Simulation summary

rhombohedral HgHf3B4 in No. 166 by DFT (r2SCAN) → mass per unit volume 12.72 g/cm3, signed distance to the hull of all other phases (positive above) -5 meV/atom, cohesive energy 6.38 eV per atom, total DOS at the Fermi energy 0.29 per eV per atom
monoclinic Cu4Na3S4 in No. 10, wavelength: 633, thickness: 10 by PBEsol, for the best-conducting or the mean polarisation → lowest plasmon energy (best-conducting or mean polarization) 1.58 eV